| Crystal | Case | Method | Remark | Result |
|---|---|---|---|---|
| (10-12)[1-210] symmetrical tilt boundary in hexagonal close-packed osmium | - | LAK + Landauer transport | the same calculation in r2SCAN missed its lab check | area-normalized resistance 0.833 fΩ m²; average reflection probability R 54.2 %; Landauer G/A 0.6506 ×10¹⁵ S/m² |
| (103) twin in C54-TiSi<sub>2</sub> | with a the shortest axis and c the longest | PBEsol + Landauer transport | the same calculation in r2SCAN missed its lab check on pure metals' clean boundaries | area-normalized resistance 1.14 fΩ m²; average reflection probability R 40.1 %; Landauer G/A 0.3516 ×10¹⁵ S/m² |
| Σ3 asymmetric tilt grain boundary in face-centred cubic rhodium that joins an (77-5) plane to an (-1 -1 11) plane about the [1-10] tilt axis | - | r2SCAN + Landauer transport | this method missed its lab check | area-normalized resistance 0.345 fΩ m²; mean electron reflectivity seen from the (77-5) grain 42.4 %; mean electron reflectivity seen from the (-1 -1 11) grain 46.1 %; Landauer G/A 1.283 ×10¹⁵ S/m² |
| the bcc Mo(110) / 28.5 O atoms per nm² / bcc Mo(110) junction | listed from the bottom up, close-packed rows parallel | r2SCAN + Landauer transport | this method missed its lab check on sharp joins of pure metals; an idealized interface; a lower structure may exist | area-normalized resistance 13.6 fΩ m²; average reflection probability R 94.0 %; Landauer G/A 0.06903 ×10¹⁵ S/m² |
| the (31-43) twin boundary in hcp Re | - | PBEsol + Landauer transport | the same calculation in r2SCAN missed its lab check | area-normalized resistance 1.24 fΩ m²; average reflection probability R 60.2 %; Landauer G/A 0.4862 ×10¹⁵ S/m² |
| (103) symmetric tilt boundary with tilt axis [010] in C11b MoSi<sub>2</sub> | - | r2SCAN + Landauer transport | this method missed its lab check on pure metals' clean boundaries; sensitive to the cell, as the crystal has few channels | area-normalized resistance 8.37 fΩ m²; average reflection probability R 53.6 %; Landauer G/A 0.06404 ×10¹⁵ S/m² |
| fcc Ir(111) / 4 atomic planes of CsCl-type RuAl(110) / fcc Ir(111) junction | listed from the bottom up, matched at 15:8:15 surface cells, strained by up to 2.2%, close-packed rows parallel, the two leads twinned | PBEsol + Landauer transport | the same calculation in r2SCAN missed its lab check on sharp joins of pure metals; an idealized interface | area-normalized resistance 1.92 fΩ m²; average reflection probability R 78.4 %; Landauer G/A 0.4076 ×10¹⁵ S/m² |
| Σ43 (335)[1-10] symmetric tilt grain boundary in fluorite NiSi2 | - | PBEsol + Landauer transport | the same calculation in r2SCAN missed its lab check on pure metals' clean boundaries | area-normalized resistance 2.88 fΩ m²; average reflection probability R 63.6 %; Landauer G/A 0.2208 ×10¹⁵ S/m² |
| intrinsic stacking fault on (1 1 1) with displacement vector 1/6[1 1 -2] in fcc Ir | - | LAK + Landauer transport | the same calculation in r2SCAN missed its lab check | area-normalized resistance 0.137 fΩ m²; average reflection probability R 20.4 %; Landauer G/A 1.483 ×10¹⁵ S/m² |
| the Σ89 (13 3 0)[001] symmetric tilt grain boundary in bcc W | - | PBEsol + Landauer transport | the same calculation in r2SCAN missed its lab check | area-normalized resistance 0.955 fΩ m²; average reflection probability R 47.8 %; Landauer G/A 0.5000 ×10¹⁵ S/m² |
| (0001) hcp Ru/(110) bcc Mo heterojunction | listed from the bottom up, matched at 15:14 surface cells, strained by up to 1.4%, each crystal's close-packed rows turned from the last one's by 11° | PBEsol + Landauer transport | the same calculation in r2SCAN missed its lab check; an idealized interface | area-normalized resistance 0.791 fΩ m²; mean electron reflection probability for incidence from the lower Ru 59.8 %; 1 − T̄ for electrons incident from the upper Mo (T̄ = mean transmission probability) 45.5 %; Landauer G/A 0.6656 ×10¹⁵ S/m² |
| asymmetric 48.9° grain boundary (1 -4 0)/(-10 -2 7) (Σ51) in bcc Nb | - | LAK + Landauer transport | the same calculation in r2SCAN missed its lab check; may depend on the cell's size; a form of nearly equal energy has another resistance | area-normalized resistance 0.771 fΩ m²; mean electron reflectivity seen from the (1 -4 0) grain 59.6 %; mean electron reflectivity seen from the (-10 -2 7) grain 58.6 %; Landauer G/A 0.7669 ×10¹⁵ S/m² |
| C11b WSi2(110) / about 10 Å of melt-quenched TaN / C11b WSi2(110) junction | mean of 3 small samples, listed from the bottom up, close-packed rows parallel | r2SCAN + Landauer transport | this method missed its lab check on sharp joins of pure metals; a learned potential made the glass; sensitive to the cell, as the crystal has few channels | area-normalized resistance 20.2 fΩ m² |
| D023 Al3Zr(114) / 7 atomic planes of Ta-terminated rock-salt TaN(111) / D023 Al3Zr(114) junction | listed from the bottom up, matched at 1:7:1 surface cells, strained by up to 3.5%, each crystal's close-packed rows turned from the last one's by 26° then 26°, the two leads aligned | PBEsol + Landauer transport | the same calculation in r2SCAN missed its lab check on sharp joins of pure metals; an idealized interface | area-normalized resistance 3.49 fΩ m²; average reflection probability R 58.0 %; Landauer G/A 0.1659 ×10¹⁵ S/m² |
| the bcc Mo(110) / 7.5 C atoms per nm² / CsCl-type NiAl(110) junction | listed from the bottom up, matched at 9:6 surface cells, strained by up to 2.5%, each crystal's close-packed rows turned from the last one's by 16° | LAK + Landauer transport | the same calculation in r2SCAN missed its lab check on sharp joins of pure metals; an idealized interface | area-normalized resistance 1.48 fΩ m²; mean electron reflection probability for incidence from the lower Mo 61.7 %; R̄ for electrons incident from the upper NiAl 60.7 %; Landauer G/A 0.4134 ×10¹⁵ S/m² |
| Σ37 (750)[001] symmetric tilt grain boundary in bcc Ta | - | PBEsol + Landauer transport | the same calculation in r2SCAN missed its lab check | area-normalized resistance 0.512 fΩ m²; average reflection probability R 47.6 %; Landauer G/A 0.9293 ×10¹⁵ S/m² |